Calculated properties

[r²SCAN] ZnGa2O4 [I4_1/amd, #141], Cr on the Zn site, 1 out of 4 (remark: doubtful: two programs disagree under PBEsol): highest spin magnetic moment among all atomic sites = 3.632 Bohr magnetons
[LDA] LiCrP2O7 [P2_1, #4]: highest spin magnetic moment among all atomic sites = 2.780 Bohr magnetons